DFT results

We ran DFT-r2SCAN on tetragonal ThAlGe (I41md) and found that its K0 is 98 GPa.
When the (103) surface of ThCr2Si2-type SrPd2Sb2 (I4/mmm) is calculated with DFT-r2SCAN, the workfunction is 3.88 eV.